DFT results

HSE06 on r2SCAN geometries gives a Zn atom (bonded to 4 O at 1.88 to 2.06 Å) in underdense amorphous InGaZnO$_4$ of density 5.24 g/cm³ (sample 5, generated by quenching, no defect introduced) (remark: such values missed their lab check; a learned potential made the glass) a ⁶⁷Zn quadrupole coupling C_Q (eQV_zz/h) of 26.2 MHz.